Calculated properties

crystal, space group, system, theory, remark, electron affinity (EA) [eV], measured
(100)-oriented orthorhombic BeSiN2 surface, -, 10.0-Å-thick slab, BEEF-vdW, -, 3.48, -
(010)-oriented BiNbO4 surface, "C2/c, monoclinic", 16.8-Å-thick slab, HSE06, -, 4.43, -
(010)-oriented ordered CdSe0.5Te0.5 surface, "Cm, monoclinic", 11.1-Å-thick slab, PBEsol, -, 4.15, -
(010)-oriented CdGePAs surface, "Cc, monoclinic", 12.4-Å-thick slab, PBEsol+D3(BJ), -, 4.37, -
MnTeMoO6, P21212, "sheet, 1 layer", rVV10, not the ground state, 5.11, -
orthorhombic Sb2Se3, Pnma, "sheet, 1 layer", r2SCAN+rVV10, -, 4.36, Sb2Se3 (Pnma): electron affinity = 4.15 eV
(11-20)-oriented RbLi2BiCl6 surface, "R-3, rhombohedral", 9.9-Å-thick slab, r²SCAN, -, 3.55, -
(100)-oriented perovskite LuGaO3 surface, -, 11.0-Å-thick slab, HSE06, -, 3.07, -
(11-20)-oriented Al2NP surface, "R3m, rhombohedral", 3.5-Å-thick slab, r²SCAN, -, 2.97, -
InGa2AsSb2, Imm2, "(100) surface, 8.6 Å film", r2SCAN+D4, -, 3.87, -
(100)-oriented Ag2AlBSe4 surface, "I-4, tetragonal", 14.4-Å-thick slab, r²SCAN, -, 4.74, -
(010)-oriented MnGa2O4 surface, "C2/m, monoclinic", 7.5-Å-thick slab, vdW-DF-cx, not the ground state, 3.86, -